Task: estimate the transition-state theory on ωB97M-V//r2SCAN+rVV10 result for HfCl4 adsorbed on a full inhibitor layer of butanoic acid (bound by nPrCOOH + OH* → C4H7O2* + H2O; 5.0 per nm²) on amorphous HfO2 film surface with an areal OH density of 6.7/nm² (cell footprint 1.19 nm²) (remark: not checked against measurements; one patch of a glass that a learned potential made; with estimated vibrations).
Answer: common logarithm of k_des in s⁻¹ for the molecularly adsorbed species leaving intact at 150 °C 11.4, common logarithm of k_des in s⁻¹ for the molecularly adsorbed species leaving intact at 250 °C 12.4 and common logarithm of k_des in s⁻¹ for the molecularly adsorbed species leaving intact at 350 °C 13.1

Q: What does transition-state theory on rev-vdW-DF2//r2SCAN+rVV10 give for the reaction MoCl5 → MoCl4* + Cl* at a full inhibitor layer of acetone (bound by acetone → C3H5O* + ½ H2; 3.4 per nm²) on bare (100) face of TiN (A = 1.78 nm², P = 10 Pa) (remark: not checked against measurements; from a constrained structure, not a true saddle; with estimated vibrations)?
A: The log10(r_net / s⁻¹) per site at 250 °C, competing reactions neglected is 4.1, the log10(r_net / s⁻¹) per site at 400 °C, competing reactions neglected is 4.1 and the log10(r_net / s⁻¹) per site at 550 °C, competing reactions neglected is 2.5.